Computed values

hybrid DFT (HSE06) predicts that a regular Si-O bond near the interface of SiO2 on relaxed Si0.25Ge0.75(001) (2.1 Å into the amorphous SiO2 from interface 1, total charge 0, reaction: among the atoms of Si-O + H2, a step that breaks Si-O and H-H and forms Si-H and O-H) (remark: one path at one site in one model; not checked against measurements) has an energy of the initial state with respect to the neutral site plus free H₂ of 0.06 eV and a ΔE_FS vs. neutral site + H₂(g) of 1.87 eV.

HISS gives an O vacancy near the interface of SiO2 on the polar faces of Al0.25Ga0.75N (5.9 Å into the amorphous SiO2 from interface 1, the metal face, (0001), of Al0.25Ga0.75N against SiO2, total charge 0, reaction: among the atoms of Si-Si + H2, a step that breaks H-H and forms Si-H and Si-H) (remark: one path at one site in one model; may include a change elsewhere in the stack; the reactants have a lower arrangement; not checked against measurements) an energy of the initial state with respect to the neutral site plus free H₂ of 0.21 eV.